Y6IrCu5 in Cmmm
functional: DFT-r2SCAN
ratio of absorption cross-section to particle volume for a small sphere suspended in water at wavelengths of 400 to 700 nm: 26 μm²/μm³
ratio of absorption cross-section to particle volume for a small sphere suspended in water at wavelengths of 700 to 1350 nm: 8.0 μm²/μm³

Sr2AgCuSe2F2 in P-4m2
functional: DFT-r2SCAN
electron effective mass: 0.31 mₑ